With r²SCAN, we obtain for cubic Br1 Cl3 Cu4 (P-43m, No. 215) (remark: doubtful: it includes the strain energy of another functional's geometry) a mixing energy relative to CuBr and CuCl in the F-43m structure of 2.043 meV atom⁻¹.